CdI2-type SnSe2, +0.75% biaxial strain in the (10-10) plane
functional: LDA
calculated smallest direct gap: 1.061 eV
experiment: unstrained SnSe2 (CdI2 type, P-3m1): smallest direct gap 1.62 eV (single crystal, 300 K, forbidden direct transitions, optical absorption edge)